Compound & Case & Functional & Distance between Si and Ge at the transition state, the shorter of two bonds the reaction forms [Å] & Distance between Si and Ge at the transition state, the longer of two bonds the reaction forms [Å] & d(Si–Si) at the TS (bond cleaved) [Å] & Lower bound on the imaginary vibrational wavenumber of the transition state [cm⁻¹] \\
\hline
bare germanium (001) wafer surface, 2×1 reconstructed & reaction Si3H8(g) → Si2H5* + SiH3* (dissociative adsorption; the two halves go to facing atoms of two dimer rows) at whichever two nearby dimer atoms give the lowest path (bare Ge and bare Ge), A = 2.56 nm² per surface cell & r2SCAN+rVV10 & 2.60 & 2.81 & 2.63 & 160 \\